Calculated properties

| Crystal | Space group | Functional | Remark | ωLO,max [cm^-1] |
|---|---|---|---|---|
| tetragonal perovskite TiSnO3 | - | DFT-r2SCAN | - | 917 |
| Ag2BO2F | Cmcm | DFT-r2SCAN | has imaginary modes | 1536 |
| InGaTeO6 | P-31c | DFT-r2SCAN | - | 754 |
| KH3F4 | R-3c | DFT-r2SCAN | - | 3011 |
| monoclinic InSe | C2/m | r2SCAN and r2SCAN+rVV10 | - | 203 |
| Ba3ZnSi2 | P21/c | DFT-r2SCAN | - | 387 |
| Ba2In2O5 | I-42m | DFT-r2SCAN | - | 714 |
| LiInSi2O6 | C2/c | DFT-r2SCAN | - | 1155 |
| CaGeS2 | Pmc21 | DFT-r2SCAN | - | 370 |
| BaCaMgSb2 | Cmc21 | r2SCAN and r2SCAN+rVV10 | - | 272 |
| K2PdBr4 | P4/mmm | r2SCAN and r2SCAN+rVV10 | - | 255 |
| CsBiO2 | C2/c | DFT-r2SCAN | - | 595 |